Task: estimate the r²SCAN+U result for monoclinic Ca$_{2}$ZrMoO$_{6}$ [P2$_{1}$/c, no. 14].
Answer: average spin moment per Mo atom including induced moments 2 μB

Task: estimate the r2SCAN meta-GGA result for TbCo3B2 [P6/mmm] (remark: With all its spins parallel, the crystal lies 17 meV per spin above this order in r2SCAN, which is far less than in the model. So its spins don't follow the model, and none of these values can be relied on).
Answer: average spin moment per Co atom including induced moments 0.42 μB

Task: estimate the r2SCAN meta-GGA result for monoclinic Zn$_{2}$NiIrO$_{6}$ [P2$_{1}$/c, no. 14].
Answer: average spin moment per Ni atom including induced moments 1.83 μB and average spin moment per Ir atom including induced moments 2.43 μB

Task: estimate the r2SCAN meta-GGA result for tetragonal CuFeO [P4/nmm, no. 129].
Answer: average spin moment per Fe atom including induced moments 4 μB

Task: estimate the r2SCAN meta-GGA result for Ca2Ta2VO8 [C2/c].
Answer: average spin moment per V atom including induced moments 2.93 μB

Task: estimate the r2SCAN meta-GGA result for orthorhombic Y$_{2}$CoSi [Amm2, no. 38].
Answer: average spin moment per Co atom including induced moments 0.87 μB

Q: What does r²SCAN+U give for monoclinic CaCoF$_{5}$ [P2$_{1}$/c, no. 14]?
A: The average spin moment per Co atom including induced moments is 4 μB.

Q: What does r²SCAN+U+rVV10 give for monoclinic CoTeO$_{4}$ [P2/m, no. 10]?
A: The average spin moment per Co atom including induced moments is 3 μB.

Q: What does r²SCAN+U give for NaLa2WO6 [P21/c]?
A: The average spin moment per W atom including induced moments is 1 μB.

Q: What does r²SCAN+U give for tetragonal Ba$_{2}$CuUO$_{6}$ [I4/mmm, no. 139]?
A: The average spin moment per Cu atom including induced moments is 1 μB.

Q: What does r2SCAN meta-GGA give for orthorhombic Y$_{2}$CoIrAl [Imm2, no. 44]?
A: The average spin moment per Co atom including induced moments is 0.98 μB.

Task: estimate the r²SCAN+rVV10 result for monoclinic copper(II) iodate [P2$_{1}$/m, no. 11].
Answer: average spin moment per Cu atom including induced moments 1 μB

Q: What does r2SCAN meta-GGA give for rhombohedral NiMn$_{3}$Cr$_{8}$S$_{16}$ [R3m, no. 160]?
A: The average spin moment per Ni atom including induced moments is 2 μB.

Q: What does r²SCAN+U give for tetragonal copper(II) gallate [I4$_{1}$/amd, no. 141]?
A: The average spin moment per Cu atom including induced moments is 1 μB.

Task: estimate the r²SCAN+U+rVV10 result for monoclinic InCrCl$_{6}$ [C2, no. 5].
Answer: average spin moment per Cr atom including induced moments 3 μB

Q: What does r2SCAN meta-GGA give for cubic Ba$_{4}$Cu$_{3}$SnO$_{9}$ [Pm$\bar{3}$n, no. 223]?
A: The average spin moment per Cu atom including induced moments is 0.65 μB.

Task: estimate the r²SCAN+U result for rhombohedral BaEu$_{2}$V$_{2}$O$_{8}$ [R$\bar{3}$m, no. 166].
Answer: average spin moment per Eu atom including induced moments 6.99 μB

Q: What does r2SCAN meta-GGA give for cubic BaCu$_{3}$Pd$_{4}$O$_{12}$ [Im$\bar{3}$, no. 204]?
A: The average spin moment per Cu atom including induced moments is 0.70 μB.

Task: estimate the r²SCAN+rVV10 result for orthorhombic Cs$_{2}$RhOCl$_{5}$ [Cmcm, no. 63].
Answer: average spin moment per Rh atom including induced moments 2 μB

Q: What does r²SCAN+U+rVV10 give for Cr(NH3)2F3 [C2/m]?
A: The average spin moment per Cr atom including induced moments is 3 μB.

Q: What does r²SCAN+U give for orthorhombic sodium vanadyl phosphate [Pnma, no. 62]?
A: The average spin moment per V atom including induced moments is 1 μB.

Task: estimate the r²SCAN+U result for triclinic BaCuP$_{2}$O$_{7}$ [P$\bar{1}$, no. 2].
Answer: average spin moment per Cu atom including induced moments 1 μB

Task: estimate the r2SCAN meta-GGA result for stannite-type Cu2CoSiS4.
Answer: average spin moment per Co atom including induced moments 2.93 μB

Task: estimate the r²SCAN+U result for triclinic Cs$_{2}$Li$_{2}$CoO$_{4}$ [P$\bar{1}$, no. 2].
Answer: average spin moment per Co atom including induced moments 5 μB